Calculated properties

compound  space group  system  theory  remark  result  lab value
KNaNb2O6  Pm, no. 6  -0.75% biaxial strain in the (001) plane  DFT (PBEsol)  -  static k value 77.2  K0.5Na0.5NbO3 (alloy, Amm2): static permittivity 412 (single crystal, flux grown)
HfZr2N  C2  -0.5% uniaxial strain along [100]  DFT (PBEsol)  -  mean density of states in a window of roughly ±0.2 eV centred on E_F 0.597 states/eV per atom; strain energy per atom 0.238 meV/atom; longitudinal stress in uniaxial tension (+) or compression (−) -0.848 GPa  -
V2InC  P6_3/mmc, no. 194  -  DFT (r2SCAN)  -  ρ 7.177 g/cm³; avg. NN distance r_NN 2.248 Å; a-axis lattice constant 3.006 Å; unit cell dimension c 13.53 Å; average distance from the In site to its 12 nearest neighbors 2.956 Å  -
Li3Cu  Fm-3m, no. 225  -  DFT (PBEsol)  -  average volume per atom 14.7 Å³ per atom  -
In4Ga2As3Sb3  P3m1, no. 156  -0.5% uniaxial strain along [1-100]  DFT (r2SCAN)  -  minimum optical phonon frequency ω_min at the Γ point (imaginary modes negative) 25.62 cm^-1  -
Cs2HfCl4Br2  I4/mmm, no. 139  -  DFT (PBEsol)  -  minimum optical phonon frequency ω_min at the Γ point (imaginary modes negative) 30.76 cm^-1; average electronic part of the relative permittivity 3.162; zero-frequency electronic refractive index (directional average) 1.778; linear birefringence (e-ray index minus o-ray index) 0.035  -
CaAg2As2  P-3m1, no. 164  -  MACE-MPA-0 (machine-learned potential)  doubtful: it relaxed to a cell whose proportions differ from the given one's by over 8%  minimum optical phonon frequency ω_min at the Γ point (imaginary modes negative) 51.80 cm^-1  -
LaAuAl5  P4/mmm, no. 123  -  RPA@r2SCAN  -  heat of formation -0.35 eV per atom  -
La5Si2O12  C2/m  -  DFT (PBEsol)  -  average volume per atom 14.1 Å³ per atom  -
Na3Eu2BiS6  C2/m, no. 12  -  PET-OMat-S (machine-learned potential)  -  heat of formation -1.29 eV per atom  -
Ba2GeO4  Fddd, no. 70  -  DFT (PBEsol)  without LO-TO splitting  highest optical phonon frequency at Γ 706 cm^-1  -
CaAu5  P6/mmm, no. 191  -  DFT (r2SCAN)  -  basal-plane resistivity due to electron-phonon scattering at room temperature 22.38 μΩ-cm; phonon-induced electrical resistivity in the c direction at room temperature 9.116 μΩ-cm; total EPC strength λ 0.521; conduction-electron mean free path at room temperature 8.625 nm  -
LaInO  P4/nmm  -  SevenNet-0 (machine-learned potential)  -  average volume per atom 24.0 Å³ per atom  -
RbAgS  P6_3/mmc, no. 194  -  PET-OMAD-S (machine-learned potential)  -  Voigt–Reuss–Hill shear modulus 20.01 GPa; VRH-averaged elastic modulus E 50.65 GPa; elastic stiffness constant C11 85.48 GPa; elastic stiffness constant C12 39.73 GPa; elastic stiffness constant C13 14.64 GPa; elastic stiffness constant C33 43.86 GPa  -
HfRhP  F-43m, no. 216  -  DFT (r2SCAN)  without LO-TO splitting  highest optical phonon frequency at Γ 251 cm^-1  -
Bi3GaP4  Pm, no. 6  -  DFT (r2SCAN)  -  mean density of states in a window of roughly ±0.2 eV centred on E_F 0.210 states/eV per atom  -
Sc3As2S  Immm, no. 71  -3% biaxial strain in the (100) plane  hybrid DFT (HSE06)  doubtful: the average over energy may be far from the value at the Fermi level itself, and can even change the other way  mean density of states in a window of roughly ±0.2 eV centred on E_F 0.219 states/eV per atom  -
marcasite FeS2  Pnnm, no. 58  at 8 GPa  DFT (PBEsol)  -  calculated smallest direct gap 1.340 eV  -
ordered AuCd0.5Zn0.5  P4/mmm, no. 123  -  DFT (r2SCAN)  -  ρ 13.82 g/cm³; avg. NN distance r_NN 2.765 Å; a-axis lattice constant 3.146 Å; unit cell dimension c 6.941 Å; average distance from the Cd site to its 12 nearest neighbors 3.013 Å  -
La2PtAl3  R-3m  at 1 GPa  PET-MAD-S 1.6 (machine-learned potential)  -  average volume per atom 20.7 Å³ per atom  -
α-CdSO4  Pmn2_1, no. 31  -  HSE06+BSE  -  electron–hole binding energy of the lowest direct excitonic state 0.846 eV; BSE refractive index at 589 nm 1.758  -
Ti6CuSn2  P-62m, no. 189  -  r2SCAN+SOC  -  calculated band gap 0.00 eV  -
MgMn2Au3  P4/mmm  -  PBEsol+SOC  not the ground state  mean density of states in a window of roughly ±0.2 eV centred on E_F 0.464 states/eV per atom; largest local magnetic moment (spin contribution) 3.902 μB; largest orbital moment magnitude on any atom 0.036 μB  -
TaRhRuCu  F-43m, no. 216  -  OFR2  -  mean density of states in a window of roughly ±0.2 eV centred on E_F 1.093 states/eV per atom; mean Fermi velocity ⟨v_F⟩ 2.677 10⁵ m/s  -